Calculations on a (11-20)-oriented surface of RuPt (P-6m2, hexagonal) (6.9 Å film) with r2SCAN yield a mean nearest-neighbor separation of 2.584 angstrom, a height difference between the highest and lowest nuclei in the film of 5.375 angstrom and a shortest interatomic distance of 2.512 angstrom.